formula & space group & method & atomic volume [A^3/atom] \\
\hline
Hf6NiGa2 & P-62m & GGA-PBEsol & 18.8 \\
Sc4InSnC2 & P-6m2 & HSE & 18.3 \\